Simulation summary

Calculations on Va_{La}-H_{i} in hexagonal lanthanum oxide (charge state -2, C1 symmetry, close to Cs) with PBEsol at r²SCAN's lattice yield a length of the defect's H-O bond of 0.978 Å.
Calculations on Mg_{Al}-H_{i} in theta-alumina (defect charge 0, C1 point symmetry) with r2SCAN yield a length of the defect's H-O bond of 0.987 Å, a d(H···O) from the defect H to the closest acceptor it faces of 1.785 Å and a net spin magnetic moment of 0 μB.
Calculations on Na_{Sn}-H_{i} in tetragonal tin monoxide (defect charge 0, C1 point symmetry) with PBEsol at r²SCAN's lattice yield a length of the defect's H-O bond of 0.997 Å and a mean separation of the defect's sodium atom from 3 neighbouring oxygen atoms of 2.269 Å.
With PBEsol at r²SCAN's lattice, we obtain for Mg_{Al}-H_{i} in rhombohedral perovskite lanthanum aluminate (defect charge 0, C1 point symmetry) (remark: may depend on the cell's size and k-points) a length of the defect's H-O bond of 1.014 Å, a d(H···O) from the defect H to the closest acceptor it faces of 1.635 Å and a length of the defect's Mg-H bond of 1.892 Å.
Calculations on Al_{Ti}-H_{i} in tetragonal strontium titanate (charge state 0, C1 symmetry, close to Cs) with PBEsol at r²SCAN's lattice (remark: the perfect host has unstable modes in r2SCAN) yield a length of the defect's H-O bond of 0.990 Å, a d(H···O) from the defect H to the closest acceptor it faces of 1.836 Å and a mean separation of the defect's aluminum atom from 6 neighbouring oxygen atoms of 1.924 Å.
Calculations on Al_{Si}-H_{i} in zircon (ZrSiO4) (defect charge 0, C1 point symmetry) with RPBE at r²SCAN's lattice yield a length of the defect's H-O bond of 0.993 Å and a d(H···O) from the defect H to the closest acceptor it faces of 1.9 Å.
Calculations on Al_{Ge}-H_{i} in alpha-quartz germanium dioxide (P3_121, #152) (defect charge 0, C1 point symmetry) with RPBE at r²SCAN's lattice yield a length of the defect's H-O bond of 0.989 Å, a d(H···O) from the defect H to the closest acceptor it faces of 2.087 Å and a mean separation of the defect's aluminum atom from 3 neighbouring oxygen atoms of 1.735 Å.
With RPBE at r²SCAN's lattice, we obtain for Va_{Y}-H_{i} in cubic yttrium oxide (Ia-3, #206) (defect charge -2, C1 point symmetry) a length of the defect's H-O bond of 0.982 Å and a d(H···O) from the defect H to the closest acceptor it faces of 2.167 Å.